Calculated properties

| Compound | Case | Functional | Remark | Shortest adsorbate-surface Mo(ads)···Cl(surf) contact (non-bonded) [Å] | Maximum change in Mo–Cl bond length upon adsorption [Å] |
|---|---|---|---|---|---|
| MoCl$_5$ on 2×1-reconstructed Si$_{0.5}$Ge$_{0.5}$(100) with both atoms of each dimer capped by one Cl | molecular adsorbate, areal density 0.82 nm⁻² | r2SCAN+rVV10 | one random arrangement of the alloy | 3.34 | 0.053 |